Computed values

AFQMC on cohesion (against r2SCAN+rVV10) run on tetragonal HgBeTe2 (I-42d, #122) finished: cohesive energy correction ΔE_coh from AFQMC = -0.17 eV/atom